First-principles data

[r2SCAN+rVV10] BiFr₅H₂ (I4/mcm): crystal density = 6.25 g/cm^3, energy relative to competing phases = 21 meV atom⁻¹